Task: estimate the DFT (PBEsol) result for Nb2AlC MAX phase (space group P63/mmc) (-4.5% biaxial strain in the (10-10) plane).
Answer: electron-phonon coupling parameter 0.322 and electronic MFP λ_e (T = 300 K) 10.44 nm